- SiGeN₂O (P1, no. 1): LDA (remark: doubtful: it includes the strain energy of another functional's geometry) ΔH_mix relative to Ge₂N₂O (Cc) and Si₂N₂O (Cc) -0.961 meV atom⁻¹